Simulation summary

When a Zn atom (neighbours O at 1.92, 1.95 and 1.99 Å; H at 1.62 Å; nearest metal Zn at 2.92 Å; 1.62 Å from the defect) at an O vacancy holding two H (charge 0; as two H on metals; the missing O was bonded to 3 In and 1 Zn; nearest metals Zn at 1.9 Å, In at 2.1 Å, In at 2.2 Å, In at 2.8 Å and In at 3.0 Å) in amorphous In-Zn mixed oxide with a molar In-to-Zn ratio of 1:1 is calculated with LAK ΔSCF on r²SCAN geometries (remark: not checked against measurements; a learned potential made the glass), the Zn 2p chemical shift in binding energy, referenced to the average of all Zn sites in the defect-free film is 0.28 eV.
We ran LAK ΔSCF on r²SCAN geometries on the nearest metal to an H on metal at interstitial H (charge -1) in amorphous In-Ga-Zn oxide (In:Ga:Zn = 1:2:1) (remark: not checked against measurements; a learned potential made the glass; without the cell's charged background, about 0.2 eV higher per unit of positive charge; most sites include a lasting rearrangement of the glass; most sites probably have a lower form) and found that its minimum Zn 2p core-level shift (CLS) across 12 Zn sites, referenced to the mean Zn binding energy in the defect-free film is -0.47 eV, its Zn 2p binding energy minus its mean over Zn atoms in the defect-free film, highest of 12 sites where the atom in question is Zn is 0.48 eV, its chemical shift of the Zn 2p binding energy with respect to its average in the defect-free film, averaged over the 9 Zn atoms bound to 3 O and 1 H is -0.02 eV and its chemical shift of the Zn 2p binding energy with respect to its average in the defect-free film, averaged over the 3 Zn atoms bound to 4 O and 1 H is -0.09 eV.